First-principles data

Calculations on thermal ALD of Rh on Rh(111) using Rh(acac)(CO)2 and H2O2 (doses: 10 Pa for 2 s then 100 Pa for 10 s, with 5 s purges, acac: acetylacetonate) with a mean-field microkinetic model on rev-vdW-DF2 (worse than guessing on published processes) (remark: this model missed its lab check; the model has no sink for the precursor's carbon, so any that stays limits growth; no sign that the precursor is stable; saturation is unsure, as dense layers rebuild the surface; rests on which adsorbates are assumed to crowd each other; the precursor may go on decomposing, so the real window may end far lower; the film may be impure) yield a highest temperature of the ALD window (scanned from 50 to 400 °C) of 275 °C.

With RPA@PBEsol//r2SCAN+rVV10, we obtain for the reaction HCl(g) → HCl(surface, split or whole) on originally adsorbate-free (111) facet of bixbyite Y2O3 after an uptake of 0.5 HCl per nm² (1.94 nm² cell) (remark: not checked against measurements) a mean reaction energy (from zero up to this coverage) of -3.37 eV.